DFT results

At the PBEsol level, AuAgSn3 (space group C2) ([001], [010] shear strain component = +2.4%) shows a mean distance to the closest neighbouring atom of 2.763 Å, a shortest Ag–X distance (X in the first shell) of 2.773 Å and a maximum first-shell Ag–neighbour separation r_max of 3.132 Å.
According to PBE, a sheet of InGaS2 (in the InGaSe2 lattice) has a mean distance to the closest neighbouring atom of 2.445 Å, a thickness excluding van der Waals radii of 4.818 Å and a mean bond length between the S site and its 3 nearest neighbours of 2.508 Å.
According to PBEsol, HNiS2 (space group Cmcm) (on the lattice of HFeS2) has a mean distance to the closest neighbouring atom of 1.915 Å and a mean bond length between the Ni site and its 6 nearest neighbours of 2.236 Å.
According to PBE, MnNi2Ge2 (space group Cmcm) ([010], [100] shear strain component = +1.8%) has a mean distance to the closest neighbouring atom of 2.400 Å, a shortest Ni–X distance (X in the first shell) of 2.338 Å and a maximum first-shell Ni–neighbour separation r_max of 2.769 Å.
At the PBEsol level, zirconium silicate (ZrSiO4) (space group Cmmm) (in the ZrGeO4 lattice) shows a mean distance to the closest neighbouring atom of 1.910 Å and a mean bond length between the Si site and its 6 nearest neighbours of 1.899 Å.
At the PBEsol level, GeC3O8 (space group C2) (in the SiC3O8 lattice) shows a mean distance to the closest neighbouring atom of 1.400 Å and a mean bond length between the Ge site and its 4 nearest neighbours of 1.766 Å.
According to PBEsol, Ruddlesden-Popper Ba2SnO4 (space group I4/mmm) (+3% biaxial strain in the (001) plane, other dimensions held) has a mean distance to the closest neighbouring atom of 2.258 Å, a shortest O–X distance (X in the first shell) of 2.062 Å and a maximum first-shell O–neighbour separation r_max of 2.144 Å.
At the PBE level, a sheet of nickel selenide (NiSe) (biaxial strain ε∥ = +4%) shows a mean distance to the closest neighbouring atom of 2.352 Å, a thickness excluding van der Waals radii of 2.392 Å, a shortest Ni–X distance (X in the first shell) of 2.352 Å and a maximum first-shell Ni–neighbour separation r_max of 2.352 Å.
According to PBE, a sheet of Sb2SeTe2 (biaxial strain ε∥ = +0.5%) has a mean distance to the closest neighbouring atom of 3.013 Å, a thickness excluding van der Waals radii of 7.061 Å, a shortest Sb–X distance (X in the first shell) of 3.006 Å and a maximum first-shell Sb–neighbour separation r_max of 3.041 Å.
According to PBEsol, a sheet of ScBiSe2Te has a mean distance to the closest neighbouring atom of 2.820 Å, a thickness excluding van der Waals radii of 6.790 Å, a unit-cell parameter a of 4.039 Å and a mean bond length between the Bi site and its 6 nearest neighbours of 2.949 Å.
At the PBEsol level, Ti2CSi (space group R-3m) (ε_biax = +1.6% in the (0001) plane, all other strains zero) shows a mean distance to the closest neighbouring atom of 2.270 Å, a shortest Si–X distance (X in the first shell) of 2.720 Å and a maximum first-shell Si–neighbour separation r_max of 3.075 Å.
According to r2SCAN, a sheet of AlSe (on the lattice of GaSe) has a mean distance to the closest neighbouring atom of 2.453 Å, a thickness excluding van der Waals radii of 4.846 Å and a mean bond length between the Al site and its 4 nearest neighbours of 2.484 Å.